Calculated properties

r2SCAN meta-GGA gives C1 Co1 Pt1 Sc2 (P4/mmm, No. 123) a N(EF) of 0.43 per eV per atom.